DFT results

Calculations on the Zr/InGaP2(110) interface with r²SCAN with HSE06 band edges (remark: this method failed a lab check: a barrier's change between two contacts on one III–V crystal; this method failed a lab check: a barrier's change between two nitrides or other such compounds on Si or Ge) yield a Schottky barrier Φn of 0.861 eV and a Schottky barrier Φp of 0.873 eV.
Calculations on MoSe2(0001) on top of LiAlSi(110) with r²SCAN+rVV10 with HSE06 band edges yield a valence band discontinuity ΔEv (positive if higher in the film) of -0.970 eV and a conduction band discontinuity ΔEc (positive if higher in the film) of -0.0318 eV.
Calculations on a film of LaSe(100) on YF3(010) with r²SCAN+rVV10 (remark: this method failed a lab check: work of separation) yield a separation work of 0.572 J m-2.
With r²SCAN+rVV10, we obtain for a film of PrHg(100) on PbZrO3(001) (remark: this method failed a lab check: work of separation) a separation work of 2.35 J m-2.
With r²SCAN+rVV10, we obtain for a film of AgCl(110) on ilmenite-type CaSnO3(01-12), fit 4 a separation work of 1.04 J m-2, a minimum atom–atom distance between film and substrate of 2.27 Å and an interface dipole potential of 1.18 eV.
With a dielectric-dependent hybrid+SOC, we obtain for the β-In0.25Ga1.75O3/β-Al0.75In0.5Ga0.75O3 interface grown on β-Ga2O3(−201) a conduction band discontinuity ΔEc (positive if higher in the second layer) of 0.247 eV, a calculated energy gap of the first layer of 4.87 eV and a calculated energy gap of the second layer of 4.97 eV.
With r²SCAN+rVV10, we obtain for a film of Ru4Si3(001) on NbIr(110) a separation work of 4.86 J m-2, a minimum atom–atom distance between film and substrate of 2.27 Å and a contact potential difference (CPD) of -0.0823 eV.
Calculations on a film of Na3As(0001) on WSe2(0001) with r²SCAN+rVV10 yield a separation work of 0.355 J m-2, a minimum atom–atom distance between film and substrate of 3.03 Å and an interface dipole potential of -1.29 eV.
Calculations on the Pm2YSi2(110) surface (space group P4/mbm) with DFT (r2SCAN) yield a work function φ of 2.79 eV.
With r²SCAN+rVV10 with HSE06 band edges, we obtain for Re(0001)/Lu2Ti2O7(110) (remark: this method failed a lab check: a barrier's change between two metals on one substrate) a Schottky barrier Φn of 0.654 eV and a Schottky barrier Φp of 3.62 eV.
Calculations on the NiAl(110)–KCl(001) (rock salt type) interface with r²SCAN+rVV10 yield a metal–substrate distance of 3.68 Å.
Calculations on a film of MnPt(101) on AlInN2(010) [wurtzite (10-10)] with r²SCAN+rVV10 (remark: this method failed a lab check: work of separation) yield a separation work of 2.35 J m-2.
With r²SCAN+rVV10 with HSE06 band edges, we obtain for the HfS3/HfS2 vdW heterojunction a conduction band discontinuity ΔEc (positive if higher in the top layer) of 0.231 eV.
Calculations on Fd-3m MgCu2(111) on R-3m Bi2Se3(0001) with r²SCAN+rVV10 with HSE06 band edges (remark: this method failed a lab check: a barrier's change between two metals on one substrate) yield a Schottky barrier Φp of 0.991 eV.
With r²SCAN+rVV10 with HSE06 band edges, we obtain for AgScO2(01-12) on top of BaSnO3(100) a valence band discontinuity ΔEv (positive if higher in the film) of 1.10 eV and a conduction band discontinuity ΔEc (positive if higher in the film) of 2.04 eV.
Calculations on a film of Pt(110) on NdHg(110), fit 2 with r²SCAN+rVV10 yield a separation work of 4.58 J m-2, a minimum atom–atom distance between film and substrate of 2.76 Å and a contact potential difference (CPD) of 2.10 eV.
With a dielectric-dependent hybrid+SOC, we obtain for KTaO3/KTa0.75Sb0.25O3 on YInO3(001) a valence band discontinuity ΔEv (positive if higher in the first layer) of 0.128 eV, a calculated energy gap of the first layer of 3.73 eV and a calculated energy gap of the second layer of 4.05 eV.
With r²SCAN+rVV10 with HSE06 band edges, we obtain for P63/mmc BN(0001) on I-42d ZnGeP2(110) a valence band discontinuity ΔEv (positive if higher in the film) of -1.25 eV and a conduction band discontinuity ΔEc (positive if higher in the film) of 2.40 eV.
Calculations on the Si0.09375Ge0.90625/Si0.59375Ge0.28125Sn0.125 interface grown on Ge(001) with HSE06+SOC yield a conduction band discontinuity ΔEc (positive if higher in the second layer) of -0.254 eV, a valence band discontinuity ΔEv (positive if higher in the first layer) of 0.239 eV, a calculated energy gap of the first layer of 0.776 eV and a calculated energy gap of the second layer of 0.761 eV.
With r²SCAN+rVV10, we obtain for a film of Ca2ZnN2(001) on ScTaO4(010) a separation work of 1.57 J m-2, a minimum atom–atom distance between film and substrate of 2.18 Å and an interface dipole potential of -2.09 eV.
With r²SCAN+rVV10 with HSE06 band edges, we obtain for RbLaO2(0001) on top of hexagonal GaN(0001)A, fit 2 a valence band discontinuity ΔEv (positive if higher in the film) of 2.31 eV and a conduction band discontinuity ΔEc (positive if higher in the film) of 3.86 eV.
Calculations on Fm-3m Pt(111) on R-3m KLaO2(0001) with r²SCAN+rVV10 (remark: this method failed a lab check: work of separation) yield a separation work of 0.637 J m-2.
With r²SCAN+rVV10, we obtain for a film of ZnAs(010) on PbZrO3(011), fit 2 a separation work of 1.04 J m-2, a minimum atom–atom distance between film and substrate of 1.92 Å and an interface dipole potential of 0.851 eV.
Calculations on Mg3NF3(100) on top of BaSnO3(100) with r²SCAN+rVV10 with HSE06 band edges yield a valence band discontinuity ΔEv (positive if higher in the film) of 0.289 eV and a conduction band discontinuity ΔEc (positive if higher in the film) of 3.19 eV.